{"compound": "Y8IrZn2 (100)", "space_group": "C2/m", "system": "8.4 Å thick film", "method": "hybrid DFT (HSE06)", "computed band gap [eV]": 0.0}
{"compound": "Ag2CuAl2 (11-20)", "space_group": "R3m", "system": "5.7 Å thick film", "method": "EAM (force field)", "surface energy [J/m²]": 1.2}
{"compound": "YIn6", "system": "(100) thin film, thickness of about 10 Å, with substitution of the outermost In by Ga", "method": "DFT-PBEsol", "density of states within about 0.2 eV of the Fermi level [states/eV per atom]": 0.502}
{"compound": "CuNb2O6 (copper(II) niobate)", "space_group": "P-1", "system": "(100)-oriented surface, 14.6 Å thick film", "method": "HLE16", "remark": "not the ground state", "largest spin moment on one atom [μB]": 0.500}
{"compound": "Sr2Zn3InGe4", "space_group": "P-4m2", "system": "Si_Ge (site 3 of 3), 12.5% Si doping", "method": "DFT (r2SCAN)", "lattice constant a [Å]": 4.492, "lattice constant c [Å]": 10.61, "mean distance from the doped site to its 5 nearest neighbours [Å]": 2.626, "change in volume per atom [%]": -0.736}
{"compound": "FeCr2Se4 (110)", "space_group": "C2/m", "system": "6.8 Å thick film", "method": "MACE-MPA-0 (machine-learned potential)", "surface energy [J/m²]": 0.5}
{"compound": "Sc2As", "space_group": "P-62m", "method": "DFT (r2SCAN)", "formation energy [eV per atom]": -1.1}
{"compound": "Hg (elemental mercury)", "space_group": "P63/mmc", "system": "(0001)-oriented surface, 13.3 Å thick film", "method": "MACE-MPA-0 (machine-learned potential)", "surface energy [J/m²]": 0.1}
{"compound": "Zn15In", "space_group": "P-6m2", "method": "r2SCAN+SOC", "density of states within about 0.4 eV of the Fermi level [states/eV per atom]": 0.195}
{"compound": "Sn7C", "space_group": "P-43m", "method": "DFT (r2SCAN)", "volume [Å³ per atom]": 30}
{"compound": "Ba2Sr3InGa5", "space_group": "P-6m2", "system": "neutral V_Ga (3-fold site), vs. pure elements, 33 atoms/cell", "method": "hybrid DFT (HSE06)", "remark": "doubtful: it includes the strain energy of another functional's geometry", "formation energy [eV]": 1.3}
{"compound": "Ti2Ag", "space_group": "I4/mmm", "system": "Sb_Ag, substituted fraction x = 1/9", "method": "OFR2", "remark": "doubtful: it includes the strain energy of another functional's geometry", "substitution energy [eV]": -0.6}
{"compound": "ScHfTe4", "space_group": "P2/m", "system": "2D sheet, layer number N = 1", "method": "HSE06+D3(BJ)", "computed band gap [eV]": 0.0}
{"compound": "Rh4CoNi5", "space_group": "C2/m", "method": "DFT-PBEsol", "bulk modulus [GPa]": 242}
{"compound": "TiHf2TaSe8", "space_group": "P2/m", "system": "Cl_Se (site 2 of 4), substituted fraction x = 1/16", "method": "optB88-vdW", "remark": "doubtful: it includes the strain energy of another functional's geometry", "substitution energy [eV]": -0.7}
{"compound": "Zn8S3Se3Te2", "space_group": "P3m1", "system": "neutral V_Zn (site 4 of 8), 48-atom supercell", "method": "RS-DDH", "remark": "doubtful", "net spin moment of the cell [μB]": 0.000}
{"compound": "O1-nickel(IV) oxide", "system": "Zn_Ni, 5.56% Zn doping", "method": "r2SCAN+D3(BJ)", "lattice constant a [Å]": 2.785, "lattice constant c [Å]": 4.377, "mean distance from the doped site to its 6 nearest neighbours [Å]": 1.955, "change in volume per atom [%]": 0.450}
{"compound": "Y3Pd12In", "space_group": "P4/mmm", "method": "DFT-PBEsol", "density of states within about 0.4 eV of the Fermi level [states/eV per atom]": 0.646}
{"compound": "L12 MnNi3", "space_group": "Pm-3m", "system": "Mo_Ni, 16.7% Mo doping", "method": "r2SCAN+rVV10", "remark": "doubtful: the average over energy may be far from the value at the Fermi level itself, and can even change the other way", "density of states within about 0.4 eV of the Fermi level [states/eV per atom]": 0.663, "spin polarisation near the Fermi level [%]": -45.64}
{"compound": "CrMnAl2 (110)", "space_group": "P4mm", "system": "6.1 Å thick film", "method": "DFT (r2SCAN)", "work function [eV]": 4.6}
{"compound": "CsGaP", "space_group": "Immm", "system": "neutral V_Cs, vs. pure elements, 30 atoms/cell", "method": "DFT-PBEsol", "formation energy [eV]": 1.8}
{"compound": "Sc2SiS", "system": "(11-20) thin film, film thickness ~7 Å, {110}-oriented with respect to the parent cubic axes", "method": "HSEsol+SOC", "work function [eV]": 4.0}
{"compound": "BaPdSn", "space_group": "P213", "system": "neutral H_i, vs. pure elements, 24 atoms/cell", "method": "PET-MAD-S 1.6 (machine-learned potential)", "formation energy [eV]": -0.1}
{"compound": "L12 SnNi3", "method": "rSCAN", "density of states within about 0.4 eV of the Fermi level [states/eV per atom]": 0.784}